DFT results

PtPdCu6 (space group P4/mmm), on the lattice of PtNiCu6
functional: LDA
theoretical E_g: 0.0 eV